{"formula": "rearranged OH-bearing amorphous SiO2 surface at an adsorbed HF coverage of 4.1 nm⁻²", "case": "reaction HF(g) → HF(surface, split or whole), A = 1.45 nm² per surface cell", "xc": "(RPA+rSE)@PBEsol//r2SCAN+rVV10", "remark": "not checked against measurements; a rebuilt layer, which a real surface needn't reach; one patch of a glass that a learned potential made", "mean differential reaction energy over the range from zero to this coverage [eV]": -0.93}
{"formula": "H in fcc Rh at the Σ = 11 symmetric tilt boundary, GB plane (113), rotation axis [1-10]", "case": "one segregated atom for every 0.84 nm² of boundary", "xc": "r²SCAN", "remark": "not checked against measurements", "bulk-to-free-surface segregation energy of an interstitial solute in Rh, solute left as cleaved (negative ⇒ segregation favoured) [eV]": -0.91}
{"formula": "a-SiN:H with 20 at.% H (Si44N62H26 model)", "case": "reaction Si-N + H2O → Si-OH + H-N of one molecule with one Si-N bond, one representative bond, d(Si–N) = 1.8 Å, forming ∠Si–N–Si = 113° and 140°, attacked Si bound to 4 N, leaving N to 3 Si", "xc": "transition-state theory on r2SCAN+rVV10", "remark": "not checked against measurements; the glass is a bond-switching model; may be several orders of magnitude too high; the attacked bond doesn't fully break; no tunnelling or back reaction", "intrinsic rate constant at 25 °C with the molecule in place at the bond (log10 of the value in s⁻¹)": -22.8}
{"formula": "gaseous SnS", "case": "name: tin monosulfide", "xc": "binary-encounter-Bethe (BEB) theory on Hartree-Fock orbitals with an ωB97M-V threshold", "remark": "not checked against measurements", "total electron impact ionisation cross-section at 70 eV [Å²]": 8.78, "total electron impact ionisation cross-section at 100 eV [Å²]": 7.86, "total electron impact ionisation cross-section at 200 eV [Å²]": 5.55, "total electron impact ionisation cross-section at 500 eV [Å²]": 2.98, "total electron impact ionisation cross-section at 1000 eV [Å²]": 1.74}